Compound; Case; Theory; Remark; Initial-state oxygen 1s core-electron binding energy minus its mean value in the film without defects [eV]; Initial-state contribution to the O 1s binding energy shift, referenced to the same atom with no defect present [eV]
amorphous InGaZnO4 with a low mass density of 4.75 g cm⁻³; "O atom (bonded to 2 In and 1 Ga; 3.87 Å from the defect) at an O vacancy holding one H (charge +1; as H on metal; the missing O was bonded to 2 In and 1 Ga; nearest metals Ga at 1.8 Å, In at 2.3 Å, In at 2.4 Å, Ga at 3.3 Å and Zn at 3.4 Å)"; r2SCAN meta-GGA; "not checked against measurements; a learned potential made the glass; without the cell's charged background, about 0.2 eV higher per unit of positive charge; with the core hole its sign may differ"; 0.06; 0.18